Computed values

hexagonal lanthanum oxide, Sn on the La site, charge 0, spin 1/2, about C3v symmetry, nucleus: La with 7 O at 2.35 to 2.78 Å, 6.43 Å from the atom with the most spin by HSE06 hybrid DFT (remark: this charge is never the stable one; the isotropic part lacks core polarization) => eigenvalue of the ¹³⁹La hyperfine interaction tensor with the smallest absolute value 8.01 MHz, intermediate-magnitude principal value of the HFC tensor A(¹³⁹La) 8.01 MHz, principal ¹³⁹La hyperfine coupling of largest magnitude 8.78 MHz